Calculations on the reaction [C8H11O2Si]* + Ru(tmm)(CO)3 → [C8H11O2Si]Ru(tmm)(CO)2* + CO (Ru(tmm)(CO)3 = tricarbonyl(trimethylenemethane)ruthenium) at a full inhibitor layer of trimethoxy(phenyl)silane (bound by SiPh(OMe)3 + H* → SiC8H11O2* + CH4O; 2.1 per nm²) on non-crystalline SiO2 with 4.1 surface OH groups per square nanometer (1.45 nm² supercell, gas pressure 10 Pa) with transition-state theory on rev-vdW-DF2//r2SCAN+rVV10 (remark: not checked against measurements; an unconfirmed saddle; one patch of a glass that a learned potential made; the slab has a lower form; with estimated vibrations) yield a Arrhenius activation energy of the reaction from the adsorbed state (250 °C) of 1.78 eV, a log10 of the rate constant of the reaction from the adsorbed state in s⁻¹ (250 °C) of -5.2, a log10 of the reverse rate constant in s⁻¹ (250 °C) of 10.7 and a log10 of the reaction probability per collision (250 °C) of -18.2.